Calculated properties

Within ωB97X-D3(BJ), the transition state of the gas-phase ligand exchange SiH(CH3)3 + GeH4 → SiH2(CH3)2 + GeH3CH3 (singlet path) is found to have an abs(ν_imag) of 543 1/cm, a length of the extra silicon-germanium bond connecting the two reaction partners of 2.69 angstrom, a Si–Ge Mayer BO (additional inter-reactant bond) of 0.31 and a q_Hirshfeld (first reactant fragment) of 0.00 e.

The etch step (*Si)2(*SiH)Si• + F2(g) → (*Si)2(*SiH)SiF + F(g) (the dangling bond taking F from F2) on Si(100)(2×1) with two H atoms per dimer (one on each Si) (1.18 nm² supercell) was studied in rev-vdW-DF2//r²SCAN+rVV10 (remark: not checked against measurements; other bonds change too), where its reaction energy from separated reactants to separated products equals -3.66 eV, its reaction energy from separated reactants to adsorbed products equals -7.76 eV and its E_des of the gaseous product equals 4.10 eV.

A C atom (bonded to O and 2 C, and to O of the surface) of intact adsorbed acetone on clean monoclinic HfO2(-111) surface (surface coverage 0.76 nm⁻²) was studied in r²SCAN+rVV10 (remark: a bond of the surface opens), where its interatomic distance between bonded C and O atoms equals 1.37 angstrom, its d_C-C equals 1.52 angstrom, its C–O bond length to the surface equals 1.47 angstrom and its Δz above the uppermost heavy atom of the adsorbate-free surface equals 1.1 angstrom.

Ge_B-doped cubic BN (F-43m) at 3.12% B-site occupancy (2.7×10^21 cm^-3) (neutral dopants arranged periodically, fixed undoped r2SCAN cell, without spin-orbit interaction) was studied in r²SCAN (remark: the same calculation in HSE06 missed its lab check), where its height of the Fermi level above the valence band top equals 5.569 eV, its conduction-electron optical mass m_opt equals 0.449 m₀ and its ħω_p equals 2.86 eV.

Within r²SCAN on HSE06 geometries, an osmium-on-titanium substitution in tetragonal strontium titanate [I4/mcm] (charge -1, spin 1/2, about C4h symmetry, nucleus: O with 1 Ti at 1.90 Å, 1 Os at 1.99 Å and 2 Sr at 2.70 Å, 1.99 Å from the atom with the most spin, mean of 4 alike) (remark: some of the distortion may be the host's own) is found to have a ¹⁷O CQ of -3.08 MHz and a site spin magnetisation (Voronoi-cell integration) of 0.064 electrons.

Within DD-PBE0 on HSE06 geometries, Mg on Zr's site next to Nb on Zr's site in monoclinic ZrO2 [P21/c] (charge -2, spin 1/2, about C1 symmetry, nucleus: O with 1 Zr at 1.98 Å, 1 Nb at 1.99 Å and 1 Mg at 2.16 Å, 1.99 Å from the atom with the most spin) is found to have an isotropic ¹⁷O hyperfine constant A_iso of 3.98 MHz, a ¹⁷O anisotropic HFCC A_aniso (A∥ = A_iso + 2A_aniso) of -3.94 MHz and a site spin magnetisation (Voronoi-cell integration) of 0.034 electrons.

near-interfacial Si-site C in the SiO2/4H-SiC(11-20) system (0.6 Å from interface 2 in a-SiO2, coordinated by 1 C and 3 O) was studied in HSE (remark: one site in one model; involves a charge that breaks a bond of the interface's own; this method missed its lab check), where its isotropic C-13 hyperfine parameter of the atom with the largest spin population, charge -1 equals 105.2 MHz.

calcium- and hafnium-codoped wurtzite GaN, with 8.33% and 8.33% of cation sites occupied, respectively ((0001) film, +2% biaxial strain, one Ga40Ca4Hf4N48 SQS, lowest-barrier unconstrained switching path found, 48 f.u.) was studied in HSE06 on r²SCAN+rVV10 geometries (remark: not checked against measurements), where its polarisation switching barrier equals 77.9 meV per formula unit.

interstitially incorporated C close to where the Al2O3 film meets the 4H-SiC(0001) substrate (3.6 Å into the 4H-SiC from interface 2, the C face, (000-1), of 4H-SiC against Al2O3, bonded to 1 C + 3 Si at charge +2, bonded to 1 C + 3 Si at charge -2) was studied in HISS (remark: one site in one model; shallow levels aren't counted; includes a wider rearrangement of the stack), where its thermodynamically stable charge state with EF at the 4H-SiC valence band maximum equals 2 e and its stable charge state at the CBM of 4H-SiC equals -2 e.

Within optB88-vdW//rev-vdW-DF2, *SiH(CH3)3 → *Si(CH3)3 + *H on CH3*-precovered Ir(111), 7.8 CH3* nm⁻² (1.03 nm² surface supercell) (remark: the same calculation in rev-vdW-DF2 missed its lab check on clean surfaces' barriers; the barrier may be too high, as the path starts above the reactants' lowest state; the layer rearranges into a higher form than its reference, and a lower one may exist) is found to have a forward barrier Ea,fwd, referenced to the adsorbed reactant of 1.65 eV and a transition-state level on the energy profile, with the gas-phase reactant as zero of 1.22 eV.

CH2OH adsorbate on Rh(211) predosed with 1.7 hfac per square nanometre (1.78 nm² cell, hfac: hexafluoroacetylacetonate) was studied in rev-vdW-DF2 (remark: the layer has a lower arrangement that the search missed; the search may have missed a lower arrangement of the layer), where its minimum adsorbate–surface C–Rh distance equals 2.04 angstrom, its minimum adsorbate–surface O–Rh distance equals 2.18 angstrom, its d(C–H) in the adsorbate equals 1.10 angstrom, its d(C–O) in the adsorbate equals 1.45 angstrom and its d(O–H) in the adsorbate equals 0.98 angstrom.

A Ga atom (bonded to 4 O; to 5 O without the defect; 2.88 Å from the defect) at interstitial H (charge +1; as a hydroxyl; nearest metals Zn at 2.5 Å, In at 2.6 Å, Zn at 2.7 Å, Ga at 2.9 Å and Zn at 2.9 Å) in amorphous In-Ga-Zn oxide (In:Ga:Zn = 2:1:1) was studied in HSE06 on r²SCAN geometries (remark: such values missed their lab check; a learned potential made the glass; includes a lasting rearrangement of the glass), where its ⁷¹Ga quadrupolar coupling constant C_Q equals -31.6 MHz.

The reaction O-Sn(iPr)(NMe2)2* + H2O → O-Sn(iPr)(NMe2)(OH)* + HNMe2 (co-reactant's ligand exchange; following O-H* + Sn(iPr)(NMe2)3 → O-Sn(iPr)(NMe2)2* + HNMe2; the grafted Sn is bonded to one O and two OH of the surface) on β-Ga2O3(010), hydroxylated, terminal OH 5.8 nm⁻², bridging OH 5.8 nm⁻² (surface cell area 1.37 nm²) was studied in rev-vdW-DF2//r²SCAN+rVV10 (remark: r2SCAN+rVV10 missed its lab check on barriers; a barrierless path may exist; a higher saddle may lie on the way; other bonds change too; the barrier may be largely the molecule's release from another site; the path ends above the lowest product, and the step's own rise may be far lower; the reference surface relaxed to a lower form), where its overall kinetic barrier for reaction and desorption (largest cumulative climb between any state and a later one) equals 0.88 eV.

Within r²SCAN+rVV10//rev-vdW-DF2, NiCp(NO) adsorbed on Si-terminated NiSi2(111) precovered with 15.6 Ni per nm² (1.15 nm² cell) (remark: the same calculation in rev-vdW-DF2 missed its lab check on clean surfaces; it binds differently on the clean surface) is found to have a ΔE_ads relative to the clean surface (positive = weaker adsorption) of -1.19 eV.

gaseous AsHMe2 (name: dimethylarsine) was studied in G0W0@ωB97X-D3(BJ)//ωB97X-D3(BJ), where its vertical ionization energy from occupied level 1 (counted from the HOMO, degenerate levels as one) equals 9.2 eV, its vertical ionization energy from occupied level 2 (counted from the HOMO, degenerate levels as one) equals 11.4 eV, its vertical ionization energy from occupied level 3 (counted from the HOMO, degenerate levels as one) equals 11.8 eV, its vertical ionization energy from occupied level 4 (counted from the HOMO, degenerate levels as one) equals 14.2 eV, its vertical ionization energy from occupied level 5 (counted from the HOMO, degenerate levels as one) equals 14.8 eV and its vertical ionization energy from occupied level 6 (counted from the HOMO, degenerate levels as one) equals 18.5 eV.

Within rev-vdW-DF2, the band of the C-H stretch of CH2 bonded to C and N (the 3rd highest in wavenumber of 3 such; one mode per cell) at the reacting site after the step O-H* + SiMe3(NC4H8) → O-SiMe2(NC4H8)* + CH4 on a-SiO2 surface at a coverage of 4.1 OH/nm² (1.5 nm² supercell) (remark: not checked against measurements; one small patch, and a learned potential made the glass; the product may have lower forms) is found to have an infrared intensity per cell for polarization perpendicular to the surface of 19 km/mol.

Within G0W0@ωB97X-D3(BJ)//ωB97X-D3(BJ), gaseous SiH3Ph (name: phenylsilane) (remark: not checked against measurements) is found to have a vertical ionization energy from occupied level 13 (counted from the HOMO, degenerate levels as one) of 23.6 eV and a vertical ionization energy from occupied level 14 (counted from the HOMO, degenerate levels as one) of 26.5 eV.

SiHCl3* → SiCl3* + H* on F-precovered, Si-terminated Mo3Si(110) (14.8 F/nm²) (1.35 nm² surface supercell) was studied in optB88-vdW//rev-vdW-DF2 (remark: the same calculation in rev-vdW-DF2 missed its lab check on clean surfaces' barriers; the layer has a lower arrangement that the search missed; the surface itself rearranges; counts from the reactant's rearranged layer; the top may be too high, as its layer is in a higher form than the reactant's; may include a further rebuilding of the surface; the barrier may be too low, as DFT didn't follow the whole path), where its transition-state level on the energy profile, with the gas-phase reactant as zero equals 1.12 eV.

Within rev-vdW-DF2, the band of the torsion of OH bonded to Si (mixed with the bend of OH bonded to Hf and Si; one mode per cell) at the reacting site after the step O-H* + HfCl4 → O-HfCl3* + HCl on 4H-SiC(0001), with one OH on each top Si atom (1.0 nm² cell) (remark: not checked against measurements; an idealized termination; the product may have lower forms) is found to have an infrared intensity per cell for polarization perpendicular to the surface of 0.1 km/mol.

Within ωB97M-V/C-PCM//B3LYP-D4, the aqueous reaction of water with the HfO2 model cluster HfF3-OHf(OH)3 that breaks the Hf–O bond (hydrolysis in pure H₂O, 3 explicit waters in addition to the reactants) (remark: this method missed its lab check; the metal has fewer neighbors than in many solids, so may react far more easily than its film; the metal may hold too few waters; ωB97M-V's barriers on metals are below measured ones; forms with a further bridge, which can be much lower, were left out) is found to have a Gibbs free energy barrier at 25 °C (largest rise from the reactants or any preceding minimum) of 75.7 kJ mol⁻¹ and a common logarithm of the transition-state theory (TST) rate per bond per second in pure water at 25 °C of -0.5.

Within r²SCAN on r²SCAN+rVV10 geometries, 2H-stacked MoTe2 (P63/mmc) in which fluorine substitutes for 1% of the tellurium atoms (impurity density 2.6×10²⁰ cm⁻³) (bulk layered, fixed cell of the undoped crystal (r2SCAN+rVV10), periodic neutral dopants, mirror-only m site, SOC excluded) (remark: not checked against measurements; another form is close in energy, and other methods may prefer it) is found to have a CB group velocity divided by that of the pristine host, corrected for supercell folding and taken at the level one electron per impurity atom would reach of 0.95, a retained spectral weight (unfolded conduction band, at the level for 1 electron/dopant) of 95 %, a projection of the conduction band onto F atoms at the Fermi energy for one electron per dopant atom of 0.1 % and a replaced-atom character of the undoped conduction band at the energy corresponding to a filling of one electron per dopant of 0.2 %.

Within r²SCAN+rVV10, the reaction SiCl3* → SiCl2* + Cl* (further dissociation; following Si2Cl6 → SiCl3* + SiCl3*; the grafted Si is bonded to one Ge of the surface; SiCl3 = trichlorosilyl) on clean Ge(100)-p(2×2) with buckled dimers (surface cell area 1.28 nm²) (remark: not checked against measurements; the saddle may be that of another motion) is found to have an energy barrier of 1.13 eV and a reverse activation barrier Ea(rev) of 0.97 eV.

a single molybdenum adatom on the (111) surface of copper with quarter-monolayer iodine coverage was studied in r²SCAN+rVV10 (remark: not checked against measurements; the adatom is only metastable, as it can enter the surface; the adatom is metastable, as it's lower once it enters or rearranges the surface; it may sink or react before it hops; the added element's arrangement is assumed), where its lowest hopping diffusion barrier equals 0.114 eV.

Within r²SCAN, vacancy-mediated tin diffusion in vanadium aluminum carbide [P6_3/mmc] (substitutional on the Al site, paired with V_Al) (remark: not checked against measurements) is found to have a binding energy of the solute–vacancy pair (positive values mean binding) of 0.38 eV.

Within r²SCAN, the hydrogen interstitial adjacent to a phosphorus-on-silicon substitution in zircon (ZrSiO4) (charge -2, atom: O with 2 Zr at 1.93 to 2.04 Å, 2.1 Å from the defect) is found to have a ground-state Bader charge of O of -1.19 e and a Δq_Bader(O) relative to the pristine bulk of 0.29 e.

Within r²SCAN, an O atom (bonded to 1 In and 3 Zn; 2.85 Å from the defect) at an O vacancy (charge +2; the missing O was bonded to 1 In and 2 Zn; nearest metals Zn at 2.2 Å, In at 2.2 Å, Zn at 2.2 Å, Zn at 2.5 Å and Zn at 2.8 Å) in a-InZnO (In:Zn = 1:3) (remark: not checked against measurements; a learned potential made the glass; without the cell's charged background, about 0.2 eV higher per unit of positive charge; with the core hole its sign may differ) is found to have an initial-state contribution to the O 1s binding energy shift from the average over O atoms in the defect-free film of 0.13 eV and an O 1s binding energy shift in the initial-state approximation, relative to the same atom without the defect of 0.37 eV.

Within optB86b-vdW, a two-layer WSSe stack with atomic planes S, W, Se, Se, W, S from bottom to top, in AbA AbA stacking (-2% equibiaxial strain, bottom-up stacking notation, uppercase anions) (remark: not checked against measurements; sensitive to the choice of valence shells) is found to have a relative stacking energy (AbA BcB set to zero) of 59.02 meV per unit cell and a vdW gap d_vdW (atomic plane to atomic plane) of 3.803 angstrom.

Within HSE06 on r²SCAN geometries, an O atom (bonded to 2 In and 1 Ga; 2.80 Å from the defect) at an O vacancy (charge +2; the missing O was bonded to 3 In; nearest metals In at 2.7 Å, In at 2.7 Å, Ga at 2.8 Å, In at 2.9 Å and In at 3.2 Å) in a-InGaO (In:Ga = 1:1) (remark: such values missed their lab check; a learned potential made the glass) is found to have a ¹⁷O quadrupole coupling constant (C_Q) of 4.90 MHz.

Within HSE06 on r²SCAN geometries, InP (F-43m) with F on 3.12% of the P sites (6.1×10²⁰ cm⁻³) (periodic array of neutral dopants, at the undoped r2SCAN+rVV10 lattice, site symmetry mm2, no spin-orbit coupling) (remark: not checked against measurements; another form is close in energy, and other methods may prefer it; one dopant per cell can't show mixed charge states) is found to have a number of free carriers per dopant atom in the host bands of 0.00.

Within LAK with a full core hole on r²SCAN geometries, an O atom (neighbours In at 2.07 Å (which has 5 O), In at 2.13 Å (6 O), In at 2.14 Å (6 O), In at 2.30 Å (6 O)) in amorphous In-Ga-Zn oxide (In:Ga:Zn = 2:3:1) (defect-free, quenched sample 4, 1 eV broadening, energy scale calibrated to ZnO's measured peak) (remark: such values missed their lab check; a learned potential made the glass) is found to have an E_onset (O K-edge, σ = 0.25 Mb) of 531.86 eV, an O K-edge XAS centroid (528–548 eV) of 538.46 eV, an E_peak (O K-edge XAS, peak 1 of 4) of 533.4 eV, a position of the 2nd of 4 oxygen K-edge absorption peaks of 538.5 eV, an E_peak (O K-edge absorption, peak 3 of 4) of 540.3 eV and an energy position of peak 4 of 4 in the O K-edge X-ray absorption near-edge structure of 543.2 eV.

Within GGA-PBEsol, the band of the bend of NH bonded to two Si (mixed with the rock of CH3 bonded to N; 2 modes per cell) at the reacting site after the step N-H* + Hf(NMe2)4 → N-Hf(NMe2)3* + HNMe2 on (10-10)-oriented β-Si3N4 with 4.5 NH2 and 4.5 NH surface species per nm² (1.3 nm² supercell) (remark: such values missed their lab check in r2SCAN+rVV10; the product may have lower forms) is found to have a harmonic vibrational frequency (intensity-weighted average) of 1110 1/cm.

Within PBEsol on rescaled r²SCAN geometries, the oxygen interstitial in Ti2CN [I4_1/amd] (O_N plus the kicked-out N atom, p_O2 = 1 bar, competing compounds not considered) (remark: not checked against measurements; the lowest interstitial has a host atom off its site, which may take a high barrier to reach; in the undisturbed crystal it would dissolve less, bind to vacancies much more strongly and perhaps move faster) is found to have a log10 of the equilibrium concentration of dissolved O in atoms per host atom at 100 °C of -9.5, a log10 of the equilibrium concentration of dissolved O in atoms per host atom at 400 °C of -7.1 and a log10 of the equilibrium concentration of dissolved O in atoms per host atom at 800 °C of -6.0.